Formula & Space group & System & Functional & Result \\
\hline
Na2BaMgPNO8 & P3 & - & PBE0@PBE & calculated band gap 7.25 eV \\
double perovskite Ba$_{2}$ZnMoO$_{6}$ & - & at 12 GPa & DFT-PBE & volume 12.8 Å³/atom \\